DFT results

When MgCd2ZnSe4 (R3m) is calculated with WC, the harmonic average of the effective mass of holes over crystal directions is 0.263 m0.
We ran SG4 on RbCaSbI6 (P312) (remark: doubtful) and found that its harmonic average of the effective mass of holes over crystal directions is 5.236 m0.
When K5AuP2 (R-3m) is calculated with PBEsol (remark: doubtful), the harmonic average of the effective mass of holes over crystal directions is 2.198 m0.
We ran r2SCAN+D3(BJ) on Hf4N4At3Br (Fmm2) and found that its harmonic average of the effective mass of holes over crystal directions is 0.435 m0, its highest Γ-point phonon frequency of the simulation cell is 782.5 cm^-1 and its excess enthalpy over a mechanical mixture of Pmmn HfNAt and Pmmn HfNBr is 0.096 meV per atom.
When ordered BeCd0.25Zn0.75Se2 (P3m1) is calculated with PBEsol, the harmonic average of the effective mass of holes over crystal directions is 0.519 m0, the GH is 33.15 GPa, the Young's modulus E in the Hill approximation is 85.47 GPa, the C11 is 108.7 GPa and the C12 is 45.22 GPa.
When RbKH2Cl4 (I422) is calculated with PBEsol (remark: doubtful), the harmonic average of the effective mass of holes over crystal directions is 1.397 m0.
When Cs2MgCdAs2 (P-4m2) is calculated with PBEsol, the harmonic average of the effective mass of holes over crystal directions is 0.482 m0, the GH is 15.45 GPa, the Young's modulus E in the Hill approximation is 37.27 GPa, the C11 is 57.79 GPa and the C12 is 7.66 GPa.
When Cs3ReO4 (I-42m) is calculated with r2SCAN, the harmonic average of the effective mass of holes over crystal directions is 3.167 m0.
We ran LAK on ordered Sc0.5In0.5N (P3m1) (remark: doubtful) and found that its harmonic average of the effective mass of holes over crystal directions is 1.313 m0.
We ran r2SCAN on Sn2HfGeAs4 (Cm) and found that its harmonic average of the effective mass of holes over crystal directions is 0.701 m0.
We ran r2SCAN on ZnSiO3 (R32) (remark: doubtful) and found that its harmonic average of the effective mass of holes over crystal directions is 1.296 m0.
We ran r2SCAN on Zr4Fe2Pt2Bi3Sb (C2) and found that its harmonic average of the effective mass of holes over crystal directions is 1.168 m0.